Calculated properties

Task: estimate the ωB97M-V/SMD//B3LYP-D4 result for the second intermediate in the aqueous cleavage of the Si-Si bond of SiF-Si under the dimer of a nine-atom cage cut from Si(100) and capped with H (a cluster model of silicon) by HF2⁻ (3 further explicit waters, etchant at 1 mol/L, associative path; at this point: with the bond broken and a new group on the center).
Answer: Wiberg bond index of the Si–Si bond to the leaving group 0.04, IAO charge on the central Si atom 1.15 e and IAO partial charge of the leaving silicon atom -0.26 e

Task: estimate the HSE06 ΔSCF on r²SCAN+rVV10 geometries result for a surface O atom (bonded to H, and to O of the adsorbate; accepting an H bond from O, donating an H bond to O; 0.1 Å above the adsorbate-free surface's top heavy atom) beside reacted atomic O (turned into HO2 (with OH from the slab, on Si)) on α-quartz SiO2(0001) with 9.7 geminal silanols per nm² (coverage 0.70 per nm²) (remark: its lab check passed, but had no case like this; other products may be lower; less sure, as electrons probably drifted into a level that the hole pulls down).
Answer: O 1s XPS binding energy referred to the vacuum level of the surface before adsorption and calibrated to a single measured peak 539.62 eV and O 1s CLS relative to the substrate component 1.64 eV